First-principles data

According to r2SCAN, Ca2Zn3Ga in No. 8 has a bulk modulus of 52 GPa.